## PoTeSe4 in P2/m, no. 10, +5.4% shear strain between [100] and [010]
r²SCAN+D3(BJ) results
remark: without LO-TO splitting
maximum zone-center phonon frequency (no LO-TO splitting): 214 cm⁻¹

## NaAgTe in P63/mmc
SevenNet-l3i5 (machine-learned potential) results
remark: without LO-TO splitting
maximum zone-center phonon frequency (no LO-TO splitting): 143 cm⁻¹

## SrAlF6 in Fm-3m, no. 225, +1.2% biaxial strain in the (001) plane
PET-MAD-S 1.6 (machine-learned potential) results
remark: without LO-TO splitting
maximum zone-center phonon frequency (no LO-TO splitting): 603 cm⁻¹

## Zr2N in R-3m, no. 166
r2SCAN results
remark: without LO-TO splitting
maximum zone-center phonon frequency (no LO-TO splitting): 524 cm⁻¹

## Ga2Te3 in I41md
r2SCAN results
remark: without LO-TO splitting
maximum zone-center phonon frequency (no LO-TO splitting): 254 cm⁻¹

## RbZnAs in P63/mmc
vdW-DF-cx results
remark: without LO-TO splitting
maximum zone-center phonon frequency (no LO-TO splitting): 243 cm⁻¹

## BeZnTe2 in P3m1, no. 156, -1.5% biaxial strain in the (0001) plane
PBEsol results
remark: without LO-TO splitting
maximum zone-center phonon frequency (no LO-TO splitting): 469 cm⁻¹

## KAlS2 in P-4m2, no. 115
GAM results
remark: without LO-TO splitting
maximum zone-center phonon frequency (no LO-TO splitting): 459 cm⁻¹

## Mg2Cd2Se3Te in Pm, no. 6
PET-OMat-S (machine-learned potential) results
remark: without LO-TO splitting
maximum zone-center phonon frequency (no LO-TO splitting): 264 cm⁻¹

## Zr2Si2TeSe in P4mm, no. 99, +2% biaxial strain in the (110) plane
r2SCAN results
remark: without LO-TO splitting
maximum zone-center phonon frequency (no LO-TO splitting): 335 cm⁻¹

## Ba2PdSe in R-3m, no. 166
MACE-MPA-0 (machine-learned potential) results
remark: without LO-TO splitting
maximum zone-center phonon frequency (no LO-TO splitting): 110 cm⁻¹

## Mg5TiSn2 in C222, no. 21
PBEsol results
remark: without LO-TO splitting
maximum zone-center phonon frequency (no LO-TO splitting): 268 cm⁻¹

## Lu2ScBiO6 in R3
PBEsol results
remark: without LO-TO splitting
maximum zone-center phonon frequency (no LO-TO splitting): 599 cm⁻¹

## Hf5Pt3 in P-4m2, no. 115, +3% uniaxial strain along [001]
PBEsol results
remark: without LO-TO splitting
maximum zone-center phonon frequency (no LO-TO splitting): 236 cm⁻¹

## ZnPbF6 in R-3, no. 148, +2% uniaxial strain along [1-100]
r2SCAN results
remark: without LO-TO splitting
maximum zone-center phonon frequency (no LO-TO splitting): 546 cm⁻¹

## In3Ga2As4P in R3m, no. 160
r2SCAN results
remark: without LO-TO splitting
maximum zone-center phonon frequency (no LO-TO splitting): 327 cm⁻¹